First-principles data

Q: What does SevenNet-0 (machine-learned potential) give for trigonal TaV$_{4}$CN$_{4}$ in P3m1, trigonal (remark: without LO-TO splitting)?
A: The highest zone-center phonon frequency is 612 cm-1.